Calculated properties

According to LDA, the (110) TaAu surface (P4/mmm) (12.2 Å film) has a work function of 4.68 eV.
At the vdW-DF3-opt1 level, the (110) Nb2VMo surface (F-43m) (4.5 Å film) (remark: doubtful: it includes the strain energy of another functional's geometry) shows a surface energy of 2.54 J/m².
According to CAM-B3LYP, a neutral V(Mg) center (6-fold site) in Mg3ZnSn2O8 (Imm2) (28-atom cell) has a calculated gap between filled and empty levels of 4.465 eV, a net spin moment of the cell of 2 μB and a largest spin moment on one atom of 0.467 μB.
At the PBEsol level, Ag3AuS2 (Ibam) (remark: doubtful: it relaxed to a cell whose proportions differ from the given one's by over 8%) shows a lowest optical phonon at the zone centre (negative if imaginary) of 24.92 cm⁻¹.
At the PBEsol level, a neutral B(Rh) center in LaRh2B2N (I4/mmm) (30-atom cell, from the pure elements) shows a formation energy of 3.23 eV.
According to rev-vdW-DF2, a nanosheet of HfNbSnS6 (P312) (2 layers) has a calculated band gap of 0.00 eV.
At the HSE06 level, ordered AlAs0.4Sb0.6 (Cm) shows a calculated widest gap near the Fermi level of 1.667 eV and a calculated gap between filled and empty levels of 1.667 eV.
According to r2SCANh, Ca3MgO4 (P4/mmm) has a calculated widest gap near the Fermi level of 5.256 eV and a calculated gap between filled and empty levels of 5.256 eV.
At the HSE06 level, GeSi4C4Sn (I-4) shows a calculated widest gap near the Fermi level of 1.744 eV and a calculated gap between filled and empty levels of 1.744 eV.
According to PBEsol, the (010) W2NiB2 surface (Immm) (6.8 Å film) (remark: doubtful) has a density of states within about 0.2 eV of the Fermi level of 0.344 states/eV per atom.
According to LDA, a Si(P) center in Na2ThP2 (P-3m1) (1 in 18) has a net spin moment of the cell of 0.995 μB and a largest spin moment on one atom of 0.144 μB.
According to rev-vdW-DF2, YZnPS (R-3m) has an elastic constant C13 of 29.01 GPa, an elastic constant C33 of 43.73 GPa, an elastic constant C44 of 18.16 GPa and a Poisson's ratio (Hill average) of 0.274.
At the r2SCAN level, a neutral V(O) center in Zr6N2O (Pnnm) (36-atom cell) shows a density of states within about 0.4 eV of the Fermi level of 0.634 states/eV per atom.
At the r2SCAN level, Rh2PdSn (I4/mmm) shows a density of states within about 0.4 eV of the Fermi level of 1.067 states/eV per atom.
At the evGW0@r2SCAN level, a nanosheet of Al2B4N5P (R3) (1 layer) shows a calculated band gap of 4.11 eV.
According to r2SCAN+SOC, a neutral Ge(Te) center (site 2 of 2) in Sc8Ge3BiTe4 (R-3m) (32-atom cell) has a density of states within about 0.4 eV of the Fermi level of 0.205 states/eV per atom.